crystal & system & method & V 3d character of the vertically ionized orbital [%] & V 4s character of the vertically ionized orbital [%] & F 2p character of the vertically ionized orbital [%] & r$_{rms}$ (ionized orbital, vertical ionization) [angstrom] \\
\hline
gaseous VCpF & name: (cyclopentadienyl)fluorovanadium & ωB97M-V//ωB97X-D3(BJ) & 70 & 20 & 6 & 1.3 \\